First-principles data

| crystal | space group | case | theory | remark | result |
|---|---|---|---|---|---|
| NbTaS₂Se₂ | P3m1, trigonal | As_S center (next to 3 Ta), 1-in-8 replacement | MACE-MPA-0 (machine-learned potential) | doubtful: it includes the strain energy of another functional's geometry | substitution energy E_sub 1.83 eV |
| In5As4Sb | I-4m2 | - | PBEsol | - | unit cell dimension a 4.366 angstrom; unit-cell edge length c 30.69 angstrom |
| Re₂Cr(0001) | P3̄m1, trigonal | d_slab = 13.1 Å | PBEsol | doubtful | density of states within about 0.2 eV of the Fermi energy 1.044 states/eV per atom |
| InGaAsSb(112̄0) | R3m, rhombohedral | d_slab = 8.8 Å | LAK | - | E_vac − E_CBM 3.80 eV |